When a neutral S_W center in 2H-WS2 (24-atom cell) is calculated with HSE06 (remark: doubtful), the computed maximum gap around the Fermi energy is 0.578 eV. In experiments on undoped WS2 (layer-type, P63/mmc), the band gap is 1.35 eV.

We ran LDA+U on SrPbTi2O6 (P4mm) (remark: doubtful) and found that its computed maximum gap around the Fermi energy is 1.860 eV and its computed E_gap (HOMO-LUMO) is 1.860 eV. In the lab, Pb0.5Sr0.5TiO3 (alloy) shows an optical gap of 3.55 eV (film).

We ran PBEsol on InGaP2 (P3m1) and found that its computed maximum gap around the Fermi energy is 0.798 eV and its computed E_gap (HOMO-LUMO) is 0.798 eV. In experiments on InGaP2 (phase not stated), the band gap is 1.8 eV.

When a neutral O_i center in MgCaO2 (R-3m) (28-atom cell) is calculated with PBE, the computed maximum gap around the Fermi energy is 4.332 eV and the computed E_gap (HOMO-LUMO) is 4.332 eV.